Calculated properties

CuGeSb₂S₅ (space group #156) by DFT (LDA) -> volume per atom 19 A^3/atom